Calculated properties

According to DFT (PBE), ordered Mg0.5Zn0.5SiO3 (space group R3, No. 146) (on the lattice of MgZnGe2O6) has a me* of 0.31 m0.